Crystal	Case	Method	Remark	Transition-state Bader charge of the reacting Ga atom [e]	Transition-state Bader charge of the reacting Cl atom [e]
otherwise clean GaN(11-20) surface	reaction H2(g) + Cl* → H* + HCl(g) (exchange with a surface group; the molecule's H atom bonds to the surface group's Cl atom, and the rest of the molecule stays on the surface) at a surface Ga atom, H on an adjacent N, 1.14 nm² surface cell	r2SCAN+rVV10	the saddle covers only part of the step	1.62	-0.66